We ran PBEsol on the (001) surface of WMo2 (space group Cmcm) (4.4 Å film) and found that its average distance from each atom to its closest neighbor is 2.552 Å, its slab thickness between the outermost nuclei is 2.104 Å and its min. internuclear distance is 2.542 Å.
We ran optB88-vdW on AlIn2Ga3Sb6 (space group P31m) and found that its calculated bandgap is 0.00 eV.